First-principles data

Q: What does LAK on r2SCAN geometries give for an In atom (bonded to 6 O; 3.99 Å from the defect) at interstitial H (charge -1; as H on metal; nearest metals Zn at 1.7 Å, In at 2.0 Å, In at 2.6 Å, Zn at 3.0 Å and Ga at 3.1 Å) in In-Ga-Zn oxide (amorphous, 1:2:1 metal atomic ratio) (remark: such values missed their lab check, which had only other elements; a learned potential made the glass; usually not the lowest form at this charge)?
A: The C_Q(¹¹⁵In) is -226 MHz.

Task: estimate the rev-vdW-DF2 result for (benzene)(1,3-cyclohexadiene)ruthenium adsorbed on Mo(110), with half a layer of O in threefold hollows (2×1) (coverage 0.89 per nm², intact) (remark: partly dissociated, with a bond stretched by over 18%; at best metastable, as a reacted form is lower in r2SCAN+rVV10).
Answer: closest bonding distance of adsorbate Ru to surface Mo 2.75 angstrom

Task: estimate the RPBE on rescaled rev-vdW-DF2 geometries result for one substitutional arsenic atom on the molybdenum sublattice 4.6 Å below the hexagonal MoSi₂(10-11) surface terminated by silicon (remark: the same calculation in rev-vdW-DF2 missed its lab check on pure metals).
Answer: substitution energy of As for Mo (As referenced to gas-phase AsH₃ minus 3/2 H₂, Mo to solid Mo) 4.36 eV

Q: What does r2SCAN with a full core hole give for an O atom (neighbours In at 2.06 Å (which has 5 O), In at 2.06 Å (5 O), In at 2.10 Å (5 O); 3.3 Å from the defect) at an O vacancy (charge 0; the missing O was bonded to 2 In and 1 Ga; nearest metals Ga at 1.6 Å, In at 1.7 Å, In at 2.5 Å, In at 3.5 Å and In at 3.5 Å) in amorphous InGaZnO₄ quenched at 270 K/ps (broadening = 1 eV, energy calibrated to expt. ZnO peak) (remark: not checked against measurements; a learned potential made the glass)?
A: The peak absorption cross section at the oxygen K edge (1st peak out of 3) is 0.85 Mb, the oxygen K-edge photoabsorption cross section at peak 2 of 3 is 0.71 Mb and the O K-edge XANES peak cross-section (peak 3 of 3) is 0.45 Mb.

Task: estimate the transition-state theory on r2SCAN+rVV10 (no better than guessing on published processes) result for the initial uptake of Hf(NO3)4 after the inhibitor bis(dimethylamino)dimethylsilane (100 Pa; a layer with a one-molecule gap in each cell wherever it stays) on clean W(110) vs. amorphous SiO₂ with 4.1 OH/nm² (at 10 Pa precursor) (remark: this method missed its lab check on sticking probabilities; first steps on ideal surfaces, not a film's selectivity; one patch of a glass that a learned potential made; the slab has a lower form; this approach missed its lab check on selectivity; uptake on SiO2 may be too high; uptake on W(110) may be too high).
Answer: lg of the substrate-to-substrate uptake rate ratio, W(110) divided by SiO₂, T = 150 °C 2.0, lg of the substrate-to-substrate uptake rate ratio, W(110) divided by SiO₂, T = 250 °C 2.0 and lg of the substrate-to-substrate uptake rate ratio, W(110) divided by SiO₂, T = 350 °C 2.3

Task: estimate the ωB97M-V/SMD//B3LYP-D4 with no outer waters result for [Co(SO₃)(H₂O)₅](aq) (octahedral, quartet, ligand bound by 1 O; ligand, in any protonation state: sulfite).
Answer: E_HOMO -8.454 eV, LUMO energy level (E_LUMO, potentially a diffuse state) 0.562 eV, solvation energy from a continuum solvent model -297.2 kJ mol⁻¹ and molecular dipole moment 24.45 D

Q: What does DD-PBE0 on HSE06 geometries give for Ti_Hf in monoclinic hafnium oxide (charge +1, spin 1/2, about C1 symmetry, nucleus: O with 3 Hf at 2.03 to 2.15 Å, 2.73 Å from the atom with the most spin)?
A: The Fermi contact hyperfine coupling a_iso of ¹⁷O is -6.72 MHz, the electron–nuclear dipolar coupling constant T for ¹⁷O (A∥ = A_iso + 2T) is -7.46 MHz, the ¹⁷O nuclear quadrupole coupling e²Qq/h is 0.84 MHz and the spin density integrated over the atom's Voronoi cell is 0.042 electrons.

Q: What does HSE06 give for a regular Si-Si bond with added 2 F near the interface of SiO2 on Si(001) (model 3) (at a depth of 1.6 Å in the Si from interface 1) (remark: one site in one model; not checked against measurements)?
A: The binding energy (positive if bound) relative to 2 separate atoms of interstitial F 8.1 Å into the Si (Fermi level at the VBM of Si) is 2.58 eV, the binding energy (positive if bound) relative to 2 separate atoms of interstitial F 8.1 Å into the Si (Fermi level at mid-gap of Si) is 3.71 eV and the binding energy (positive if bound) relative to 2 separate atoms of interstitial F 8.1 Å into the Si (Fermi level at the CBM of Si) is 3.95 eV.